## amorphous SiO2 with 4.1 OH per 100 Å² of surface, reaction O-H* + Hf(NMe2)4 → O-Hf(NMe2)3* + HNMe2 (Hf(NMe2)4 = tetrakis(dimethylamido)hafnium) at a full inhibitor layer of dichlorodimethylsilane (bound by SiMe2Cl2 + H* → SiC2H6Cl* + HCl; 2.8 per nm²), less one molecule per cell,, 1.45 nm² supercell, gas pressure 10 Pa
transition-state theory on r2SCAN+rVV10 results
remark: not checked against measurements; one patch of a glass that a learned potential made; the slab has a lower form; with estimated vibrations
E_a for desorption of the gaseous product (Arrhenius, 250 °C): 0.53 eV
log10 of the attempt frequency for desorption of the volatile product in s⁻¹ at 250 °C: 16.8
base-10 logarithm of the product desorption rate constant in s⁻¹ at 250 °C: 11.7

## amorphous Al2O3 with 7.2 OH per nm², reaction O-H* + GaMe3 → O-GaMe2* + CH4 (GaMe3 = trimethylgallium) at a full inhibitor layer of aniline (bound by aniline + OH* → C6H6N* + H2O; 4.5 per nm²), less one molecule per cell,, 1.11 nm² cell, gas at 10 Pa
transition-state theory on optB88-vdW//r2SCAN+rVV10 results
remark: not checked against measurements; one patch of a glass that a learned potential made; the slab has a lower form; with estimated vibrations
E_a for desorption of the gaseous product (Arrhenius, 250 °C): 0.13 eV
base-10 logarithm of the product desorption rate constant in s⁻¹ at 250 °C: 11.2

## a-Si3N4 surface bearing 4.3 NH2 groups and 4.3 NH groups per nm², reaction N-H* + HfCpCl3 → N-Hf(C5H5)Cl2* + HCl (HfCpCl3 = trichloro(cyclopentadienyl)hafnium), 1.16 nm² supercell, gas pressure 10 Pa
transition-state theory on HSE06-D3(BJ)//r2SCAN+rVV10 results
remark: not checked against measurements; its edge-sharing tetrahedra may be unusually reactive; one patch of a glass that a learned potential made; the adsorbed by-product has given its proton to another atom; the slab has a lower form
E_a for desorption of the gaseous product (Arrhenius, 250 °C): 0.54 eV
base-10 logarithm of the product desorption rate constant in s⁻¹ at 250 °C: 11.4

## amorphous Ta2O5 with 4.7 OH per nm², reaction O-H* + Hf(NEtMe)4 → O-Hf(NEtMe)3* + HNEtMe (Hf(NEtMe)4 = tetrakis(ethylmethylamido)hafnium), 1.27 nm² cell, gas at 10 Pa
transition-state theory on optB88-vdW//r2SCAN+rVV10 results
remark: not checked against measurements; an upper limit; one patch of a glass that a learned potential made; the slab has a lower form
E_a for desorption of the gaseous product (Arrhenius, 250 °C): 1.03 eV
base-10 logarithm of the product desorption rate constant in s⁻¹ at 250 °C: 8.4

## disordered RuO2 adlayer on Ru(0001) with surface OH coverage of 3.8 per nm² (model of native RuOx on Ru), reaction OH* + aniline → NHPh* + H2O, 1.57 nm² supercell, gas pressure 10 Pa
transition-state theory on r2SCAN+rVV10 results
remark: not checked against measurements; one patch of a glass that a learned potential made
E_a for desorption of the gaseous product (Arrhenius, 250 °C): 0.85 eV
log10 of the attempt frequency for desorption of the volatile product in s⁻¹ at 250 °C: 17.0
base-10 logarithm of the product desorption rate constant in s⁻¹ at 250 °C: 8.8

## amorphous TiO2 with 4.1 OH per nm², reaction C5H7O2* + H* → Hacac at a full inhibitor layer of acetylacetone (enol) (bound by Hacac + OH* → C5H7O2* + H2O; 2.0 per nm²), 1.46 nm² cell
transition-state theory on optB88-vdW//r2SCAN+rVV10 results
remark: r2SCAN+rVV10 missed its lab check on layers' densities and losses; one patch of a glass that a learned potential made
E_a for desorption of the gaseous product (Arrhenius, 250 °C): 1.49 eV
base-10 logarithm of the product desorption rate constant in s⁻¹ at 250 °C: 3.7

## bare Cu(111) slab, reaction [C2H5O]* + Hf(MeCp)2Me(OMe) → Me* + [C2H5O]Hf(MeCp)2(OMe) (Hf(MeCp)2Me(OMe) = methoxo(methyl)bis(methylcyclopentadienyl)hafnium) at a full inhibitor layer of ethanol (bound by EtOH → C2H5O* + ½ H2; 4.7 per nm²), 1.48 nm² supercell, gas pressure 10 Pa
transition-state theory on rev-vdW-DF2//r2SCAN+rVV10 results
remark: not checked against measurements; the separated products may be too high; with estimated vibrations
E_a for desorption of the gaseous product (Arrhenius, 250 °C): 0.65 eV
base-10 logarithm of the product desorption rate constant in s⁻¹ at 250 °C: 12.6

## Si(100) (2×1) reconstructed surface with every dimer atom capped by one H, reaction Si-H* + RuCpEt(CO)2 → Si-RuEt(CO)2* + CpH (RuCpEt(CO)2 = dicarbonyl(cyclopentadienyl)(ethyl)ruthenium), 1.18 nm² supercell, gas pressure 10 Pa
transition-state theory on r2SCAN+rVV10 results
remark: not checked against measurements
E_a for desorption of the gaseous product (Arrhenius, 250 °C): 0.57 eV
log10 of the attempt frequency for desorption of the volatile product in s⁻¹ at 250 °C: 17.7
base-10 logarithm of the product desorption rate constant in s⁻¹ at 250 °C: 12.2